Computed values

tetragonal Ag₂HgGeSe₄ (I4̄) by PBEsol → lowest zone-center optical phonon frequency (negative if imaginary) 15.08 cm-1
monoclinic PbCO₂Cl (C2/m) by PBEsol → lowest zone-center optical phonon frequency (negative if imaginary) 35.46 cm-1, mean electronic dielectric constant ε∞ 4.744, direction-averaged n(0) 2.178
orthorhombic AlB₂PAs₂ (Imm2), +1.2% [010] uniaxial strain by PET-OMat-S (machine-learned potential) → lowest zone-center optical phonon frequency (negative if imaginary) 162.3 cm-1, mean phonon thermal conductivity κph at a temperature of 300 K 96.17 W/m-K, average κL at 300 K (isotopically pure) 97.19 W/m-K
CaLaRuNi (Amm2) by PET-OMat-S (machine-learned potential) → lowest zone-center optical phonon frequency (negative if imaginary) 60.67 cm-1
tetragonal Cs₄TlI₄Cl (I4), under uniaxial strain of +1.6% in the [100] direction, other dimensions fixed by PBEsol → lowest zone-center optical phonon frequency (negative if imaginary) 23.82 cm-1
hexagonal CaYPd₄Al₂ (P6̄m2) by PBEsol → lowest zone-center optical phonon frequency (negative if imaginary) 68.68 cm-1, 300 K lattice-scattering resistivity in the basal plane 11.94 μΩ cm, 300 K lattice-scattering resistivity along c 22.65 μΩ cm, electron-phonon coupling constant λ 0.330, mean free path of electrons at 300 K 8.908 nm
BaMgGa3 (I-4m2) by PBEsol → lowest zone-center optical phonon frequency (negative if imaginary) 79.60 cm-1
rhombohedral Ga₂Al₂AsSb₃ (R3m), lattice fixed to that of Ga₂Al₂PSb₃ by PBEsol → lowest zone-center optical phonon frequency (negative if imaginary) 36.54 cm-1